Calculated properties

1. GdAg8Hg15ZnB7Se32 (space group P2): DFT-HSE06 calculated band-gap energy 0.88 eV
2. TiWPd6 (space group P6_3/mmc, hexagonal): DFT-r2SCAN magnetic moment per atom 0.00 μB/atom